bare hexagonal La2O3(0001), ordered monolayer of the carboxylic acid C13H26O2 (R-COOH → RCOO* + H*, R = dodecyl, H* on a surface anion), packing density 3.74 molecules/nm², 2 per supercell / optB88-vdW on rev-vdW-DF2 geometries (remark: this kind of calculation missed its lab check; such changes were mostly too negative; includes a rearrangement of the surface) / coating-induced work function change Δφ from the vacuum level shift under flat-band conditions -0.97 eV
bare NiAl(110), ordered monolayer of the carboxylic acid C9H18O2 (R-COOH → RCOO* + ½ H2, R = octyl), 3.46 molecules per nm², 2 per cell / BEEF-vdW on rev-vdW-DF2 geometries (remark: this kind of calculation missed its lab check; such changes were mostly too negative) / work function shift ΔΦ on coating -1.52 eV